Calculated properties

Ag2HgS3SeSi [Pmn21, orthorhombic] by r²SCAN+rVV10 → density 5.67 g/cm³, energy above competing phases 31 meV/atom, cohesive energy 3.36 eV/atom
Ga16Pb7Se16SnTe16 [C2, monoclinic] by HSEsol → magnetic moment 0.00 μB per atom
Ca24MnRu5O36 [P-3] by DFT (r2SCAN) → density 4.19 g/cm³, energy above competing phases 15 meV/atom, cohesive energy 5.56 eV/atom
F48Ga7PdRh8 [P-1, triclinic] by r²SCAN0 → density 5.22 g/cm³, energy above competing phases 17 meV/atom
La5O2Zn2 [Ima2, orthorhombic], (100)-oriented surface by r²SCAN+rVV10 → surface energy 0.92 J/m²
CrNi2S4 [Imma, orthorhombic] by DFT (r2SCAN) → magnetic moment 0.30 μB per atom
Ge2MnNaO6 [C2/c, monoclinic], (22-1)-oriented surface by r²SCAN+U → surface energy 1.01 J/m²
AsBiIn2 [I-42d, tetragonal] by r²SCAN+rVV10 → density 6.54 g/cm³, energy above competing phases 20 meV/atom, cohesive energy 2.91 eV/atom, states at Fermi level 0.00 per eV per atom
CoS8Ti4 [C2/m, monoclinic] by DFT (r2SCAN) → formation energy -1.44 eV per atom
Nb7Ni6 μ phase by DFT (r2SCAN) → formation energy -0.21 eV per atom
Ti4AgGaC2 [P63/mmc] by DFT (r2SCAN) → density 5.88 g/cm³, energy above competing phases 49 meV/atom, cohesive energy 5.65 eV/atom, states at Fermi level 0.51 per eV per atom
GeMg2N2 [P42/mbc, tetragonal], (001)-oriented surface by DFT (r2SCAN) → ionization energy 4.02 eV
CCoTh2 [Cmcm, orthorhombic], (010)-oriented surface by RPBE (remark: on the Th side of (010), nearest to Co) → energy of N2's fragments side by side in RPBE -2.23 eV
Be4CdTe5 [I-4, tetragonal] by hybrid DFT (HSE06) → computed band gap 2.88 eV
ordered Hg0.2Zn0.8Se [I-4, tetragonal] by hybrid DFT (HSE06) → computed band gap 1.84 eV
AlCa2Ir2 [C2/c, monoclinic] by DFT (r2SCAN) → volume 20.8 Å³ per atom